| Crystal | Case | Method | Remark | Result |
|---|---|---|---|---|
| clean Si0.5Ge0.5(100)-p(2×2) with buckled dimers | Cl atom (bonded to Al, and to Si of the surface) of intact adsorbed AlMe2Cl, at a coverage of 0.82/nm² | HSE06 ΔSCF on r2SCAN+rVV10 geometries | its lab check passed, but had no case like this; one random arrangement of the alloy; at best metastable, as a reacted form is lower | core-level Cl 2p3/2 binding energy (from the vacuum level of the adsorbate-free surface, calibrated to one measured line) 204.40 eV |
| hydroxylated bixbyite Y2O3(111) substrate with 3.1 × 10¹⁴ bridging OH groups/cm² | Cl atom (bonded to 3 Y of the surface) of reacted HfCl4 (split into Cl3Hf (on O and Y) and Cl (on Y)), at a coverage of 0.52/nm² | HSE06 ΔSCF on r2SCAN+rVV10 geometries | its lab check passed, but had no case like this; other products may be lower | core-level Cl 2p3/2 binding energy (from the vacuum level of the adsorbate-free surface, calibrated to one measured line) 201.98 eV |
| hydroxylated m-HfO2(001) at a bridging OH coverage of 7.6 nm⁻² | Cl atom (bonded to Si, and to Hf of the surface; accepting an H bond from O; one of 2 alike) of intact adsorbed SiCl4, at a coverage of 0.95/nm² | PBEsol ΔSCF on r2SCAN+rVV10 geometries | its lab check passed, but had no case like this | core-level Cl 2p3/2 binding energy (from the vacuum level of the adsorbate-free surface, calibrated to one measured line) 203.96 eV |
| fluorinated hexagonal (wurtzite) ZnO(10-10) with a surface F density of 11.9 nm⁻² | Cl atom (in Cl4Ta; bonded to Ta, and to Zn of the surface; one of 2 alike) of reacted TaCl5 (split into Cl4Ta (on F, O and Zn) and Cl (on Zn)), at a coverage of 0.75/nm² | HSE06 ΔSCF on r2SCAN+rVV10 geometries | its lab check passed, but had no case like this; the surface is metastable, as it has a lower form; other products may be lower | core-level Cl 2p3/2 binding energy (from the vacuum level of the adsorbate-free surface, calibrated to one measured line) 206.24 eV |
| TiN(100) (clean surface) | Cl atom (bonded to In, and to Ti of the surface; one of 3 alike) of intact adsorbed InCl3, at a coverage of 0.86/nm² | r2SCAN ΔSCF on r2SCAN+rVV10 geometries | its lab check passed, but had no case like this; partly dissociated, with a bond stretched by over 18% | core-level Cl 2p3/2 binding energy (from the Fermi level, calibrated to one measured line) 198.49 eV |
| pristine rhodium (111) substrate | Cl atom (bonded to Si, and to Rh of the surface; one of 3 alike) of intact adsorbed SiHCl3, at a coverage of 1.01/nm² | RPBE ΔSCF on r2SCAN+rVV10 geometries | its lab check passed, but had no case like this; at best metastable, as a reacted form is lower | core-level Cl 2p3/2 binding energy (from the Fermi level, calibrated to one measured line) 200.38 eV |
| pristine silver (111) substrate | Cl atom (bonded to 3 Ag of the surface) of the adsorbed product of the step TiCl4 → TiCl3* + Cl*, at a coverage of 0.87/nm² | PBEsol ΔSCF on r2SCAN+rVV10 geometries | its lab check passed, but had no case like this; the product may have lower forms | core-level Cl 2p3/2 binding energy (from the Fermi level, calibrated to one measured line) 197.69 eV |
| hydroxylated α-Al2O3(1-102), with 4.1 terminal OH and 4.1 bridging OH per nm² | Cl atom (bonded to Al of the surface; accepting an H bond from O) of reacted HCl (split into Cl (on Al) and H (on O)), coverage 0.82 per nm² | PBEsol ΔSCF on r2SCAN+rVV10 geometries | its lab check passed, but had no case like this; other products may be lower | core-level Cl 2p3/2 binding energy (from the vacuum level of the adsorbate-free surface, calibrated to one measured line) 203.46 eV |
| bare MgO(100) | Cl atom (bonded to Mg of the surface) of the adsorbed product of the step TiCl4 → TiCl3* + Cl*, coverage 0.71 per nm² | HSE06 ΔSCF on r2SCAN+rVV10 geometries | its lab check passed, but had no case like this; the product may have lower forms | core-level Cl 2p3/2 binding energy (from the vacuum level of the adsorbate-free surface, calibrated to one measured line) 200.78 eV |
| pristine cobalt (0001) substrate | Cl atom (bonded to 3 Co of the surface; one of 2 alike) of reacted WCl6 (split into Cl4W (on Co) and 2 × Cl (on Co)), at a coverage of 1.19/nm² | r2SCAN ΔSCF on r2SCAN+rVV10 geometries | its lab check passed, but had no case like this; other products may be lower | core-level Cl 2p3/2 binding energy (from the Fermi level, calibrated to one measured line) 198.56 eV |
| bare bixbyite In2O3(111) | Cl atom (in Cl4Ta; bonded to Ta, and to In of the surface; Cl-Ta 2.85 Å, Cl-surface In 2.52 Å) of reacted TaCl5 (split into Cl4Ta (on In and O) and Cl (on In)), coverage 0.56 per nm² | HSE06 ΔSCF on r2SCAN+rVV10 geometries | its lab check passed, but had no case like this; other products may be lower | core-level Cl 2p3/2 binding energy (from the vacuum level of the adsorbate-free surface, calibrated to one measured line) 203.44 eV |
| GaN(10-10) with 1 ML of NH2 on Ga and 1 ML of H on N (1 ML = one per top-layer atom of that element) | Cl atom (bonded to Mo; Cl-Mo 2.32 Å) of intact adsorbed MoO2Cl2, at a coverage of 1.01/nm² | PBEsol ΔSCF on r2SCAN+rVV10 geometries | its lab check passed, but had no case like this | core-level Cl 2p3/2 binding energy (from the vacuum level of the adsorbate-free surface, calibrated to one measured line) 202.65 eV |
| bare W(110) | Cl atom (bonded to 3 W of the surface) of the adsorbed product of the step SiCl4 → SiCl3* + Cl*, coverage 0.88 per nm² | r2SCAN ΔSCF on r2SCAN+rVV10 geometries | its lab check passed, but had no case like this; the product may have lower forms | core-level Cl 2p3/2 binding energy (from the Fermi level, calibrated to one measured line) 199.53 eV |
| AlN(0001), with three F for every four top Al atoms | Cl atom (in ClH2Si; bonded to Si, and to Al of the surface) of reacted SiH2Cl2 (split into ClH2Si (on Al and F) and Cl (on Al)), coverage 1.00 per nm² | HSE06 ΔSCF on r2SCAN+rVV10 geometries | its lab check passed, but had no case like this; the slab has an unscreened polarization field; the slab's own field lowers the top's lines by roughly 0.55 eV against the substrate's; other products may be lower | core-level Cl 2p3/2 binding energy (from the vacuum level of the adsorbate-free surface, calibrated to one measured line) 207.14 eV |
| a-InGaZnO4 functionalized with OH at 6.9 groups/nm² | Cl atom (in Cl2Zr; bonded to Zr, and to Ga of the surface) of the adsorbed product of the step O-H* + O-ZrCl3* → (O)2ZrCl2* + HCl (earlier: ZrCl4 binds at O-H and loses Cl as HCl), at a coverage of 0.86/nm² | r2SCAN ΔSCF on r2SCAN+rVV10 geometries | its lab check passed, but had no case like this; one small patch, and a learned potential made the glass; the surface is metastable, as it has a lower form; the product may have lower forms | core-level Cl 2p3/2 binding energy (from the vacuum level of the adsorbate-free surface, calibrated to one measured line) 203.35 eV |
| Ru(0001), with a quarter layer of O in hcp hollows (2×2) | Cl atom (in Cl4W; bonded to W) of reacted WCl6 (split into Cl4W (on O and Ru) and 2 × Cl (on Ru)), coverage 0.99 per nm² | r2SCAN ΔSCF on r2SCAN+rVV10 geometries | its lab check passed, but had no case like this; other products may be lower | core-level Cl 2p3/2 binding energy (from the Fermi level, calibrated to one measured line) 197.79 eV |
| Ir(111)-(2×2) with 0.25 ML of O in fcc sites | Cl atom (bonded to Al, and to Ir of the surface) of intact adsorbed AlMeCl2, at a coverage of 0.98/nm² | r2SCAN ΔSCF on r2SCAN+rVV10 geometries | its lab check passed, but had no case like this; at best metastable, as a reacted form is lower | core-level Cl 2p3/2 binding energy (from the Fermi level, calibrated to one measured line) 198.37 eV |
| clean Ge(100)-p(2×2) with buckled dimers | Cl atom (in Cl3Zr; bonded to Zr; one of 2 alike) of the adsorbed product of the step ZrCl4 → ZrCl3* + Cl*, at a coverage of 0.78/nm² | PBEsol ΔSCF on r2SCAN+rVV10 geometries | its lab check passed, but had no case like this; the product may have lower forms | core-level Cl 2p3/2 binding energy (from the vacuum level of the adsorbate-free surface, calibrated to one measured line) 203.10 eV |
| hydroxylated monoclinic ZrO2(-111), with 4.5 bridging OH per nm² | Cl atom (bonded to Zr of the surface) of intact adsorbed Si2Cl6, coverage 0.75 per nm² | PBEsol ΔSCF on r2SCAN+rVV10 geometries | its lab check passed, but had no case like this; partly dissociated, with a bond stretched by over 18%; a bond of the surface opens | core-level Cl 2p3/2 binding energy (from the vacuum level of the adsorbate-free surface, calibrated to one measured line) 203.17 eV |
| bare Al(111) | Cl atom (bonded to Al of the surface; one of 2 alike) of the adsorbed product of the step SiH2Cl* → SiH2* + Cl* (earlier: SiH2Cl2 dissociates at its bond to Cl), coverage 0.91 per nm² | r2SCAN ΔSCF on r2SCAN+rVV10 geometries | its lab check passed, but had no case like this; the product may have lower forms | core-level Cl 2p3/2 binding energy (from the Fermi level, calibrated to one measured line) 198.08 eV |
| hydroxylated (0001) slab of hexagonal La2O3 (OH coverage: 10.0 nm⁻²) | Cl atom (in Cl5Si2; bonded to Si) of the adsorbed product of the step O-H* + Si2Cl6 → O-Si(SiCl3)Cl2* + HCl (SiCl3 = trichlorosilyl), at a coverage of 0.83/nm² | HSE06 ΔSCF on r2SCAN+rVV10 geometries | its lab check passed, but had no case like this; one of several forms of this termination; the surface is metastable, as it has a lower form; the product may have lower forms; a little less sure, as it converged slowly | core-level Cl 2p3/2 binding energy (from the vacuum level of the adsorbate-free surface, calibrated to one measured line) 201.87 eV |
| β-Si3N4(0001) surface with 6.0 NH2 and 6.0 NH groups per nm² | Cl atom (in a molecule with no bond to the surface; bonded to Cl) of intact adsorbed Cl2, at a coverage of 0.67/nm² | PBEsol ΔSCF on r2SCAN+rVV10 geometries | its lab check passed, but had no case like this; less sure, as electrons probably drifted into a level that the hole pulls down; a charge-transfer final state, so the main line may lie higher | core-level Cl 2p3/2 binding energy (from the vacuum level of the adsorbate-free surface, calibrated to one measured line) 202.33 eV |
| clean cubic TaN(100) in a distorted geometry | Cl atom (bonded to Si, and to Ta of the surface; Cl-Si 2.28 Å, Cl-surface Ta 2.62 Å; one of 2 alike) of intact adsorbed Si2Cl6, at a coverage of 0.65/nm² | r2SCAN ΔSCF on r2SCAN+rVV10 geometries | its lab check passed, but had no case like this; the thin slab distorts; the surface is metastable, as it has a lower form; partly dissociated, with a bond stretched by over 18%; the slab is probably too thin, so it may be 0.4 eV off | core-level Cl 2p3/2 binding energy (from the Fermi level, calibrated to one measured line) 199.96 eV |
| silicon (100) surface in the 2×1 reconstruction with one chlorine atom bonded to each dimer atom | surface Cl atom (bonded to Si of the adsorbate; 0.1 Å below the adsorbate-free surface's top heavy atom) beside reacted SiCl2 (turned into Cl3Si (with Cl from the slab, on Si)), at a coverage of 0.85/nm² | PBEsol ΔSCF on r2SCAN+rVV10 geometries | its lab check passed, but had no case like this; other products may be lower | core-level Cl 2p3/2 binding energy (from the vacuum level of the adsorbate-free surface, calibrated to one measured line) 204.79 eV |
| pristine copper (111) substrate | Cl atom (bonded to Al; Cl-Al 2.08 Å) of intact adsorbed Al2Cl6, at a coverage of 1.14/nm² | RPBE ΔSCF on r2SCAN+rVV10 geometries | its lab check passed, but had no case like this; partly dissociated, with a bond stretched by over 18%; at best metastable, as a reacted form is lower; the hole is probably overscreened in this small cell; a charge-transfer final state, so the main line may lie higher | core-level Cl 2p3/2 binding energy (from the Fermi level, calibrated to one measured line) 199.38 eV |
| pristine anatase TiO2(101) | Cl atom (bonded to Hf) of intact adsorbed HfCl4, at a coverage of 0.86/nm² | HSE06 ΔSCF on r2SCAN+rVV10 geometries | its lab check passed, but had no case like this | core-level Cl 2p3/2 binding energy (from the vacuum level of the adsorbate-free surface, calibrated to one measured line) 203.48 eV |
| α-cristobalite SiO2(101) surface with 4.9 Cl atoms per nm² | surface Cl atom (bonded to O of the adsorbate; 0.6 Å above the adsorbate-free surface's top heavy atom) beside reacted O3 (turned into ClO3 (with Cl from the slab, on Si)), at a coverage of 0.61/nm² | r2SCAN ΔSCF on r2SCAN+rVV10 geometries | its lab check passed, but had no case like this; other products may be lower; less sure, as electrons probably drifted into a level that the hole pulls down | core-level Cl 2p3/2 binding energy (from the vacuum level of the adsorbate-free surface, calibrated to one measured line) 205.73 eV |
| SiO2 on (001) silicon (model 3) | added Cl atom (bonded to 1 Si at 2.03 Å; 5.5 Å into the amorphous SiO2 from the interface) at an O dangling bond (backed by one Si) with Cl in place of the O (charge 0; 5.5 Å into the amorphous SiO2 from the interface) in a stack | HSE06 ΔSCF | atoms' shifts narrowly missed their lab check; one small model of the interface | core-level Cl 2p3/2 binding energy (from the valence band maximum of Si, calibrated to one measured line) 199.54 eV |
| bare NiAl(110) | Cl atom (bonded to W, and to Al of the surface; Cl-W 2.72 Å, Cl-surface Al 2.27 Å) of intact adsorbed WOCl4, coverage 1.08 per nm² | PBEsol ΔSCF on r2SCAN+rVV10 geometries | its lab check passed, but had no case like this; partly dissociated, with a bond stretched by over 18% | core-level Cl 2p3/2 binding energy (from the Fermi level, calibrated to one measured line) 198.44 eV |
| fluorinated β-Ga2O3(010) with 2.9 terminal F/nm² and 8.7 bridging F/nm² | Cl atom (in Cl3Hf; bonded to Hf; one of 2 alike) of reacted HfCl4 (split into Cl3Hf (on F and Ga) and Cl (on Ga)), at a coverage of 0.73/nm² | HSE06 ΔSCF on r2SCAN+rVV10 geometries | its lab check passed, but had no case like this; the surface is metastable, as it has a lower form; other products may be lower | core-level Cl 2p3/2 binding energy (from the vacuum level of the adsorbate-free surface, calibrated to one measured line) 205.14 eV |
| pristine palladium (111) substrate | Cl atom (bonded to 3 Pd of the surface; one of 2 alike) of reacted Cl2 (split into 2 × Cl (on Pd)), at a coverage of 0.95/nm² | PBEsol ΔSCF on r2SCAN+rVV10 geometries | other products may be lower | core-level Cl 2p3/2 binding energy (from the Fermi level, calibrated to one measured line) 198.16 eV |